Calculated properties

Task: estimate the HSE06 on r²SCAN+rVV10 geometries result for an isolated slab with 8 metal-atom layers built from bulk ferroelectric Pca21 Hf$_{0.5}$Zr$_{0.5}$O$_2$ in the (001) orientation (polar axis ∥ c, alternating Hf/Zr planes, relaxed in-plane cell, as-cut areas, clean, +/− faces from as-cut P) (remark: not checked against measurements; the film left that phase as it relaxed, and what it became depends on the search; the k-mesh can miss a band edge).
Answer: surface ionization energy at the positive end of the polarization 9.03 eV, IE of the P⁻ face 9.02 eV, electron affinity E$_{vac}$ − E$_C$ on the side with positive bound polarization charge 3.12 eV, electron affinity E$_{vac}$ − E$_C$ on the side with negative bound polarization charge 3.11 eV and calculated electronic band gap (counting any surface states) 5.9 eV

Q: What does r²SCAN+rVV10 give for an isolated slab with 6 metal-atom layers built from bulk ferroelectric Pca21 ZrO$_2$ in the (001) orientation (polar direction c, 27 Å² surface cell with 1 H⁺ attached to the negative face and 1 Cl⁻ to the positive face) (remark: not checked against measurements; sensitive to the arrangement of H; the k-mesh can miss a band edge)?
A: The surface ionization energy at the positive end of the polarization is 6.77 eV, the IE of the P⁻ face is 6.45 eV, the electron affinity E$_{vac}$ − E$_C$ on the side with positive bound polarization charge is 3.47 eV, the electron affinity E$_{vac}$ − E$_C$ on the side with negative bound polarization charge is 3.15 eV and the calculated electronic band gap (counting any surface states) is 3.3 eV.